Calculated properties

An O atom (neighbours Ga at 1.88 Å (which has 4 O), Zn at 2.06 Å (6 O), Ga at 2.15 Å (5 O), In at 2.18 Å (5 O)) in amorphous InGaZnO<sub>4</sub> (melt-quench model no. 7, without defects, 1 eV smearing, energy calibration from the experimental ZnO peak position) was studied in r2SCAN with a full core hole (remark: not checked against measurements; a learned potential made the glass), where its O K-edge XAS peak cross-section (1st of 3 peaks) equals 1.04 Mb, its O K-edge XANES peak height (absolute cross section, 2nd of 3 peaks) equals 0.71 Mb and its O K-edge XANES intensity at the top of peak 3 of 3 (as a cross section) equals 0.70 Mb.
Within r2SCAN with a full core hole, an O atom (neighbours Ga at 1.89 Å (which has 4 O), Zn at 1.91 Å (5 O), In at 2.11 Å (5 O), In at 2.29 Å (5 O)) in amorphous In-Ga-Zn oxide (In:Ga:Zn = 3:1:1) (defect-free, quenched sample 4, 1 eV broadening, energy scale calibrated to ZnO's measured peak) (remark: not checked against measurements; a learned potential made the glass) is found to have an O K-edge peak absorption cross section (single peak) of 1.33 Mb.
Within r2SCAN with a full core hole, an O atom (of a hydroxyl; neighbours In at 2.20 Å (which has 5 O), In at 2.27 Å (6 O), In at 2.42 Å (6 O); H at 0.970 Å; 0.97 Å from the defect) at interstitial H (charge +1; as a hydroxyl; nearest metals In at 2.6 Å, In at 2.7 Å, In at 2.7 Å, Zn at 2.8 Å and Ga at 3.2 Å) in amorphous mixed oxide of indium, gallium and zinc in the atomic proportions 2:1:1 (broadening of 1 eV, energy axis shifted so the ZnO peak matches experiment) (remark: not checked against measurements; a learned potential made the glass) is found to have an O K-edge XAS peak cross-section (1st of 2 peaks) of 1.41 Mb and an O K-edge XANES peak height (absolute cross section, 2nd of 2 peaks) of 0.87 Mb.
An O atom (neighbours Ga at 1.88 Å (which has 4 O), Ga at 1.93 Å (5 O), Ga at 1.98 Å (5 O)) in amorphous In-Ga oxide (In:Ga = 1:1) (defect-free, quenched sample 2, 1 eV broadening, energy scale calibrated to ZnO's measured peak) was studied in r2SCAN with half a core hole (remark: not checked against measurements; a learned potential made the glass), where its O K-edge peak absorption cross section (single peak) equals 1.27 Mb.
Within r2SCAN with a full core hole, an O atom (of a hydroxyl; neighbours Zn at 1.94 Å (which has 5 O), In at 2.11 Å (5 O); H at 1.017 Å; 1.02 Å from the defect) at interstitial H (charge +1; as a hydroxyl; nearest metals Zn at 2.3 Å, In at 2.4 Å, Ga at 2.5 Å, Zn at 2.7 Å and In at 3.0 Å) in amorphous mixed oxide of indium, gallium and zinc in the atomic proportions 4:2:3 (broadening of 1 eV, energy axis shifted so the ZnO peak matches experiment) (remark: not checked against measurements; a learned potential made the glass; includes a lasting rearrangement of the glass) is found to have an O K-edge XAS peak cross-section (1st of 3 peaks) of 0.95 Mb, an O K-edge XANES peak height (absolute cross section, 2nd of 3 peaks) of 0.78 Mb and an O K-edge XANES intensity at the top of peak 3 of 3 (as a cross section) of 1.18 Mb.
Within LAK with a full core hole on r2SCAN geometries, an O atom (neighbours Ga at 1.82 Å (which has 4 O), Zn at 1.88 Å (4 O), In at 2.13 Å (6 O)) in amorphous mixed oxide of indium, gallium and zinc in the atomic proportions 2:1:2 (melt-quench model no. 2, without defects, 1 eV smearing, energy calibration from the experimental ZnO peak position) (remark: not checked against measurements; a learned potential made the glass) is found to have an O K-edge XAS peak cross-section (1st of 2 peaks) of 1.10 Mb and an O K-edge XANES peak height (absolute cross section, 2nd of 2 peaks) of 0.99 Mb.
An O atom (neighbours Ga at 1.85 Å (which has 4 O), In at 2.19 Å (6 O), In at 2.28 Å (6 O), In at 2.36 Å (6 O)) in amorphous mixed oxide of indium, gallium and zinc in the atomic proportions 3:1:2 (melt-quench model no. 3, without defects, 1 eV smearing, energy calibration from the experimental ZnO peak position) was studied in LAK with a full core hole on r2SCAN geometries (remark: not checked against measurements; a learned potential made the glass), where its O K-edge XAS peak cross-section (1st of 3 peaks) equals 1.19 Mb, its O K-edge XANES peak height (absolute cross section, 2nd of 3 peaks) equals 0.66 Mb and its O K-edge XANES intensity at the top of peak 3 of 3 (as a cross section) equals 0.74 Mb.
Within LAK with a full core hole on r2SCAN geometries, an O atom (neighbours Ga at 1.91 Å (which has 5 O), Zn at 2.08 Å (4 O), Zn at 2.09 Å (4 O), In at 2.21 Å (6 O); 2.25 Å from the defect) at an O vacancy (charge +2; the missing O was bonded to 1 In, 1 Ga and 2 Zn; nearest metals Zn at 1.7 Å, In at 2.3 Å, Ga at 2.5 Å, Zn at 3.1 Å and Zn at 3.3 Å) in amorphous In-Ga-Zn oxide (In:Ga:Zn = 1:1:2) (1 eV broadening, energy scale calibrated to ZnO's measured peak) (remark: not checked against measurements; a learned potential made the glass; includes a lasting rearrangement of the glass) is found to have an O K-edge XAS peak cross-section (1st of 4 peaks) of 0.94 Mb, an O K-edge XANES peak height (absolute cross section, 2nd of 4 peaks) of 1.16 Mb, an O K-edge XANES intensity at the top of peak 3 of 4 (as a cross section) of 0.37 Mb and a σ<sub>abs</sub> at the 4th of 4 O K-edge maxima of 0.40 Mb.
Within r2SCAN with half a core hole, an O atom (neighbours Ga at 1.83 Å (which has 4 O), Ga at 1.87 Å (4 O), In at 2.30 Å (6 O)) in amorphous mixed oxide of indium, gallium and zinc in the atomic proportions 1:3:2 (melt-quench model no. 3, without defects, 1 eV smearing, energy calibration from the experimental ZnO peak position) (remark: not checked against measurements; a learned potential made the glass) is found to have an O K-edge XAS peak cross-section (1st of 3 peaks) of 1.04 Mb, an O K-edge XANES peak height (absolute cross section, 2nd of 3 peaks) of 1.22 Mb and an O K-edge XANES intensity at the top of peak 3 of 3 (as a cross section) of 0.90 Mb.
An O atom (neighbours Zn at 1.93 Å (which has 4 O), Zn at 1.95 Å (4 O), Zn at 1.99 Å (4 O), Zn at 2.03 Å (3 O); 2.96 Å from the defect) at an O vacancy (charge 0; the missing O was bonded to 1 In, 1 Ga and 1 Zn; nearest metals In at 1.1 Å, Zn at 1.8 Å, Ga at 2.9 Å, Zn at 3.1 Å and Zn at 3.3 Å) in amorphous mixed oxide of indium, gallium and zinc in the atomic proportions 1:1:4 (broadening of 1 eV, energy axis shifted so the ZnO peak matches experiment) was studied in r2SCAN with half a core hole (remark: not checked against measurements; a learned potential made the glass), where its O K-edge peak absorption cross section (single peak) equals 1.25 Mb.
An O atom (neighbours Zn at 1.99 Å (which has 4 O), Ga at 2.10 Å (6 O), In at 2.16 Å (6 O), In at 2.23 Å (5 O)) in amorphous mixed oxide of indium, gallium and zinc in the atomic proportions 4:1:1 (melt-quench model no. 4, without defects, 1 eV smearing, energy calibration from the experimental ZnO peak position) was studied in r2SCAN with half a core hole (remark: not checked against measurements; a learned potential made the glass), where its O K-edge XAS peak cross-section (1st of 2 peaks) equals 1.09 Mb and its O K-edge XANES peak height (absolute cross section, 2nd of 2 peaks) equals 0.92 Mb.
Within r2SCAN with half a core hole, an O atom (neighbours Zn at 1.98 Å (which has 4 O), Zn at 1.99 Å (4 O), In at 2.24 Å (6 O), In at 2.38 Å (6 O)) in amorphous In-Ga-Zn oxide (In:Ga:Zn = 5:1:3) (defect-free, quenched sample 1, 1 eV broadening, energy scale calibrated to ZnO's measured peak) (remark: not checked against measurements; a learned potential made the glass) is found to have an O K-edge XAS peak cross-section (1st of 3 peaks) of 0.89 Mb, an O K-edge XANES peak height (absolute cross section, 2nd of 3 peaks) of 1.18 Mb and an O K-edge XANES intensity at the top of peak 3 of 3 (as a cross section) of 0.48 Mb.
Within LAK with a full core hole on r2SCAN geometries, an O atom (neighbours Ga at 1.84 Å (which has 5 O), Ga at 1.93 Å (6 O), Ga at 2.12 Å (5 O), Ga at 2.15 Å (5 O)) in amorphous Ga<sub>2</sub>O<sub>3</sub> (melt-quench model no. 1, without defects, 1 eV smearing, energy calibration from the experimental ZnO peak position) (remark: not checked against measurements; a learned potential made the glass) is found to have an O K-edge XAS peak cross-section (1st of 4 peaks) of 1.19 Mb, an O K-edge XANES peak height (absolute cross section, 2nd of 4 peaks) of 0.84 Mb, an O K-edge XANES intensity at the top of peak 3 of 4 (as a cross section) of 0.80 Mb and a σ<sub>abs</sub> at the 4th of 4 O K-edge maxima of 0.57 Mb.
Within r2SCAN with a full core hole, an O atom (neighbours In at 2.17 Å (which has 5 O), In at 2.22 Å (5 O), In at 2.28 Å (4 O), In at 2.32 Å (6 O); 3.64 Å from the defect) at an O vacancy (charge 0; the missing O was bonded to 3 In; nearest metals In at 1.5 Å, In at 1.8 Å, In at 3.0 Å, In at 3.6 Å and In at 3.7 Å) in amorphous In2O3 (1 eV broadening, energy scale calibrated to ZnO's measured peak) (remark: not checked against measurements; a learned potential made the glass) is found to have an O K-edge XAS peak cross-section (1st of 2 peaks) of 1.17 Mb and an O K-edge XANES peak height (absolute cross section, 2nd of 2 peaks) of 0.81 Mb.
Within r2SCAN with a full core hole, an O atom (of a hydroxyl; neighbours Ga at 2.07 Å (which has 5 O), In at 2.23 Å (6 O), In at 2.25 Å (5 O); H at 0.978 Å; 0.98 Å from the defect) at interstitial H (charge +1; as a hydroxyl; nearest metals Ga at 2.5 Å, In at 2.7 Å, Zn at 2.7 Å, In at 2.9 Å and Ga at 2.9 Å) in amorphous mixed oxide of indium, gallium and zinc in the atomic proportions 1:2:1 (broadening of 1 eV, energy axis shifted so the ZnO peak matches experiment) (remark: not checked against measurements; a learned potential made the glass) is found to have an O K-edge XAS peak cross-section (1st of 3 peaks) of 1.25 Mb, an O K-edge XANES peak height (absolute cross section, 2nd of 3 peaks) of 1.14 Mb and an O K-edge XANES intensity at the top of peak 3 of 3 (as a cross section) of 0.48 Mb.
An O atom (of a hydroxyl; neighbours In at 2.21 Å (which has 6 O), In at 2.25 Å (6 O), In at 2.41 Å (7 O); H at 0.973 Å; 0.97 Å from the defect) at interstitial H (charge +1; as a hydroxyl; nearest metals In at 2.7 Å, In at 2.8 Å, In at 2.8 Å, Ga at 3.0 Å and In at 3.2 Å) in a-In-Ga-O (cation ratio In:Ga = 3:1) (broadening of 1 eV, energy axis shifted so the ZnO peak matches experiment) was studied in r2SCAN with a full core hole (remark: not checked against measurements; a learned potential made the glass; includes a lasting rearrangement of the glass), where its O K-edge XAS peak cross-section (1st of 2 peaks) equals 1.58 Mb and its O K-edge XANES peak height (absolute cross section, 2nd of 2 peaks) equals 0.66 Mb.
An O atom (neighbours In at 2.08 Å (which has 6 O), In at 2.12 Å (5 O), In at 2.17 Å (5 O)) in amorphous mixed oxide of indium, gallium and zinc in the atomic proportions 10:1:1 (melt-quench model no. 4, without defects, 1 eV smearing, energy calibration from the experimental ZnO peak position) was studied in LAK with a full core hole on r2SCAN geometries (remark: not checked against measurements; a learned potential made the glass), where its O K-edge XAS peak cross-section (1st of 5 peaks) equals 1.06 Mb, its O K-edge XANES peak height (absolute cross section, 2nd of 5 peaks) equals 0.55 Mb, its O K-edge XANES intensity at the top of peak 3 of 5 (as a cross section) equals 0.57 Mb, its σ<sub>abs</sub> at the 4th of 5 O K-edge maxima equals 0.54 Mb and its σ<sub>abs</sub> at the 5th of 5 O K-edge maxima equals 0.48 Mb.
Within r2SCAN with a full core hole, an O atom (neighbours Zn at 1.94 Å (which has 3 O), Zn at 2.03 Å (4 O), Zn at 2.04 Å (4 O), In at 2.10 Å (5 O); 1.7 Å from the defect) at an O vacancy (charge +2; the missing O was bonded to 1 In and 3 Zn; nearest metals Zn at 2.0 Å, Zn at 2.2 Å, Zn at 2.5 Å, In at 2.6 Å and Zn at 3.4 Å) in a-In-Zn-O (cation ratio In:Zn = 1:1) (broadening of 1 eV, energy axis shifted so the ZnO peak matches experiment) (remark: not checked against measurements; a learned potential made the glass) is found to have an O K-edge XAS peak cross-section (1st of 2 peaks) of 1.16 Mb and an O K-edge XANES peak height (absolute cross section, 2nd of 2 peaks) of 0.56 Mb.